RPBE//rev-vdW-DF2 gives the reaction SiH3Cl* → SiH2Cl* + H* on Si-terminated tetragonal MoSi2(112) (remark: the reactant is unbound in this method, so this means little) an activation barrier from the adsorbed reactant of 0.34 eV.
DFT (PBEsol) predicts that the band of the N-H stretch of hydrogen-bonded NH bonded to two Si (the higher in wavenumber of 2 such; one mode per cell) at the reacting site after the step N-H* + Si(nPr)Cl3 → N-Si(nPr)Cl2* + HCl on β-Si3N4(0001) with 6.0 NH2 and 6.0 NH per nm² (1.5 nm² cell) (remark: such values missed their lab check in r2SCAN+rVV10; the product may have lower forms) has a harmonic wavenumber of 3083 cm-1.
DFT (r2SCAN) predicts that a Ta interstitial defect (Ta_i) in rutile (TiO2) (remark: the guest may have taken a host atom's site) has a distance from the Ta atom to its nearest neighbour, O (charge +5) of 1.87 Å.
DD-PBE0 on HSE06 geometries predicts that a substitutional Al dopant (AlC) in diamond (C) (charge +1, spin 1, about C3v symmetry, nucleus: C with 4 C at 1.50 to 1.56 Å, 1.5 Å from the atom with the most spin, mean of 6 alike) (remark: probably depends on the cell's size) has an isotropic ¹³C hyperfine coupling a of -3.19 MHz, an axial ¹³C hyperfine coupling b (A∥ = a + 2b) of 1.72 MHz and a net spin on the atom (in its Voronoi cell) of 0.023 electrons.
rev-vdW-DF2 gives the reaction Ru(Me-amd)* + O* → Ru* + CH3NC(CH3)(O)NCH3* on Ru(10-11) (Me-amd: N,N'-dimethylacetamidinate) (remark: this method puts whole depositions too far uphill) a reaction energy (each species adsorbed separately) of 0.88 eV.
HSE06 ΔSCF on r2SCAN+rVV10 geometries gives a surface Si atom (bonded to 3 Si, and to O of the adsorbate; 0.1 Å above the adsorbate-free surface's top heavy atom) beside reacted acetylacetone (enol) (turned into C5H9O2 (with H from the slab, on Si)) on H-terminated Si(110) (one H per top-layer Si atom) (surface coverage 0.80 nm⁻²) (remark: other products may be lower) a core-level Si 2p3/2 binding energy (from the vacuum level of the adsorbate-free surface, calibrated to one measured line) of 104.82 eV and a core-level Si 2p3/2 binding-energy shift (relative to the substrate's own line) of 0.86 eV.
transition-state theory on rev-vdW-DF2//r2SCAN+rVV10 predicts that the reaction O-H* + Hf(NMe2)4 → O-Hf(NMe2)3* + HNMe2 (Hf(NMe2)4 = tetrakis(dimethylamido)hafnium) at a full inhibitor layer of hexafluoroacetylacetone (enol) (bound by Hhfac + OH* → C5HO2F6* + H2O; 2.5 per nm²) on amorphous HfO2 surface with an OH density of 6.7 nm⁻² (A = 1.19 nm², P = 10 Pa) (remark: not checked against measurements; a surface atom is drawn up, over an unknown barrier; an unconfirmed saddle; one patch of a glass that a learned potential made; with estimated vibrations) has a log10 of the net rate per site in s⁻¹, ignoring competing reactions (150 °C) of -27.2, a log10 of the net rate per site in s⁻¹, ignoring competing reactions (250 °C) of -23.0 and a log10 of the net rate per site in s⁻¹, ignoring competing reactions (350 °C) of -20.2.
r2SCAN+rVV10 predicts that the reaction F* + H* → HF(g) (recombinative desorption) at an atom of a step's edge and a top atom bonded to it (C-F and Si-H) on H-covered 4H-SiC(0001) with bilayer steps, apart from the reacting sites (surface supercell of 2.62 nm²) (remark: not checked against measurements) has a reaction energy (to the separated products) of 1.44 eV, a reaction energy (to the adsorbed products, before desorption) of 0.82 eV and a desorption energy of the gaseous product of 0.61 eV.
DFT (r2SCAN) predicts that a Ga atom (bonded to 4 O at 1.82 to 1.88 Å) in amorphous InGaZnO4 of low density (4.75 g/cm³) (defect-free, quenched sample 1) (remark: such values missed their lab check; a learned potential made the glass) has a quadrupole coupling C_Q of ⁷¹Ga of -13.4 MHz and a field-gradient asymmetry η of 0.86.
CCSD(T)//ωB97X-D3(BJ) predicts that the gas-phase dissociative electron attachment e⁻ + THF → C4H7O⁻ (SMILES [CH]1CCCO1) + H (parent molecule: tetrahydrofuran) (remark: not checked against measurements) has a thermochemical threshold energy at 0 K of 4.06 eV.
rev-vdW-DF2 predicts that surface-bound SiH3 on the (111) facet of platinum (A = 1.29 nm²) has a work function (3.1 per nm²) of 5.63 eV and a mean Bader charge per adsorbate (3.1 per nm²) of 0.55 e.
r2SCAN-D4//ωB97X-D3(BJ) predicts that the gas-phase dissociative ionization e⁻ + ScCl3(SMe2) → ScCl3⁺ + Me2S + 2 e⁻ (remark: not checked against measurements) has a thermochemical threshold energy at 0 K of 12.01 eV.
ωB97M-V//ωB97X-D3(BJ) predicts that gas-phase negative ion formation via e⁻ + HfOF2 → HfF2⁻ + O (remark: not checked against measurements) has a thermochemical threshold energy at 0 K of 5.93 eV.
r2SCAN+rVV10 gives a free-standing Hf0.5Zr0.5O2 slab (parent phase: monoclinic P21/c, orientation: (111), cation layers: 2) (alternate-plane Hf/Zr ordering, with in-plane lattice relaxation, areas of the bulk-truncated slab, bare surfaces) (remark: not checked against measurements; the film left that phase as it relaxed, and what it became depends on the search) a mean cation Bader charge in cation layer 1 (counted from the surface, mean of both faces) of 2.67 e.
r2SCAN with HSE06 band edges predicts that a Sr-on-Al substitution (SrAl) in zincblende AlAs (growth conditions chosen to minimise the dopant's formation energy, chemical potentials of -2.57 eV (Sr) and -1.15 eV (Al) referenced to the elements) (remark: not converged with the cell's size; not checked against measurements) has a formation energy with Fermi level at valence band top (charge +1) of 2.49 eV, a formation energy with Fermi level at valence band top (charge -1) of 3.78 eV and a formation energy with Fermi level in mid gap of 2.73 eV.
ωB97X-D3(BJ) predicts that gaseous Rh(MeCp)(cod) (name: (1,5-cyclooctadiene)(methylcyclopentadienyl)rhodium) has a Hirshfeld charge on the Rh atom of 0.35 e, a Hirshfeld charge on the methylcyclopentadienyl ligand of -0.12 e and a Hirshfeld charge on the 1,5-cyclooctadiene ligand of -0.23 e.
r2SCAN+rVV10 gives the reaction C3H7Si* → C3H7* + Si* at a full inhibitor layer of trichloro(propyl)silane (bound by Si(nPr)Cl3 → SiC3H7* + 3 Cl*; 1.3 per nm²) on bare (110) face of tungsten (supercell area of 1.48 nm²) (remark: this method missed its lab check on layers' densities and losses) an activation barrier of 1.62 eV.
RPBE ΔSCF on r2SCAN+rVV10 geometries gives a surface Ir atom (bonded to H and 9 Ir; level with the adsorbate-free surface's top heavy atom; one of 2 alike) beside reacted SiHMe3 (split into C3H9Si (on Ir) and H (on Ir)) on adsorbate-free Ir (111) facet (surface coverage 0.98 nm⁻²) (remark: its lab check passed, but had no case like this; other products may be lower) a core-level Ir 4f7/2 binding energy (from the Fermi level, calibrated to one measured line) of 60.32 eV and a core-level Ir 4f7/2 binding-energy shift (relative to the substrate's own line) of -0.49 eV.
r2SCAN + T-matrix and Boltzmann transport gives a Li-on-Al substitution (LiAl) in wurtzite AlN (1E20 defects/cc, defect charge -2, free-carrier scattering off) (remark: this method missed its lab check on dopants that give free carriers; the defect's scattering is probably a little low) a lattice thermal conductivity at 300 K (perpendicular to c) of 231 W/(m K) and a lattice thermal conductivity at 300 K (along c) of 208 W/(m K).
DFT (r2SCAN) gives a freestanding 0.72-nm-thick (010)-oriented thin film of PtSi (space group Pnma, orthorhombic) (number of atomic layers N = 4) a relaxed interlayer spacing (layers 1 and 2 from the top) of 1.673 Å, a relaxed interlayer spacing (layers 2 and 3 from the top) of 1.831 Å and a relaxed interlayer spacing (layers 3 and 4 from the top) of 1.673 Å.
DFT (LDA) gives monoclinic (P21/c) ZrO2 with Ga on 6.25% of the cation sites and V on 6.25% of the cation sites (stress-free, one quasi-random Zr28Ga2V2O64 cell) (remark: not checked against measurements) a mean optical permittivity of 5.53.
ωB97M-V//ωB97X-D3(BJ) gives the gas-phase dissociative electron attachment e⁻ + SnF4(py) → SnF3(py)⁻ (as loosely held pieces) + F (py: pyridine) (remark: not checked against measurements) a thermochemical threshold energy at 0 K of 1.19 eV.
PBE0-D3(BJ)/SMD//B3LYP-D4 with 12 explicit outer waters predicts that [Ga(NH3)4(H2O)2]³⁺(aq) + NH3(aq) ⇌ [Ga(NH3)5(H2O)]³⁺(aq) + H2O (remark: the same calculation in ωB97M-V/SMD missed its lab check; the method's mean absolute error on like measurements is 2.2 log units) has a log10 of the binding constant at 25 °C of 3.9.
r2SCAN+rVV10//rev-vdW-DF2 gives the reaction Mo(cyclo[CCHCHCHCHCH])* → Mo* + cyclo[CCHCHCHCHCH]* on Mo(321) precovered with 7.2 C per nm² (1.11 nm² cell) (remark: the same calculation in rev-vdW-DF2 missed its lab check on clean surfaces' barriers; the barrier may be far too high, as the path may not begin at the reactant's lowest pose; the surface itself rearranges) an energy of the transition state less that on the clean surface, both relative to the gas of -0.12 eV.